Computed values

crystal & case & method & remark & result \\
\hline
unsupported 4-cation-layer HfO$_{2}$ (101) slab cleaved from the tetragonal P42/nmc phase & hkl relative to a 3.6 Å × 3.6 Å × 5.2 Å cell, unpassivated & one-shot HSE06 on r²SCAN+rVV10 orbitals and geometries & this method missed its lab check; the k-mesh can miss a band edge & ionisation energy (from the bulk band edge, mean of both faces) 8.39 eV \\
a free-standing (010) film of 6 cation layers cut from antipolar orthorhombic (Pbca) ZrO2 & indexed on a 10.1 × 5.3 × 5.1 Å cell, at +3% biaxial strain, bare & r²SCAN+rVV10 & the same calculation in HSE06 missed its lab check; it may have no barrier to the lower form; only metastable; the k-mesh can miss a band edge & ionisation energy (from the bulk band edge, mean of both faces) 8.12 eV \\
free-standing (111) slab of polar orthorhombic (Pca21) Hf$_{0.5}$Zr$_{0.5}$O$_{2}$ with 3 cation layers & polar axis c, Hf and Zr in alternate planes, in-plane lattice relaxed, with areas as cut, bare & HSE06 on r²SCAN+rVV10 geometries & not checked against measurements; the k-mesh can miss a band edge & ionisation energy (polarization's positive face) 6.92 eV; ionisation energy (polarization's negative face) 8.20 eV; electron affinity (polarization's positive face) 2.08 eV; electron affinity (polarization's negative face) 3.36 eV; calculated band gap (counting any surface states) 4.8 eV \\